First-principles data

Task: estimate the r²SCAN result for the (110) TiPd surface [P4/mmm, no. 123] (3.9 Å film).
Answer: surface energy 1.95 J m-2

Task: estimate the r²SCAN result for the (11-20) surface of Y3PdAg2 [P-3m1] (5.0 Å film).
Answer: surface energy 1.03 J m-2

Task: estimate the GGA-PBEsol result for the (100) surface of Ag4Al5 [P-1] (8.1 Å film).
Answer: surface energy 1.13 J m-2

Task: estimate the HSE result for the (010) beta-NaFeO2-type CdGeN2 surface (6.9 Å film).
Answer: surface energy 1.53 J m-2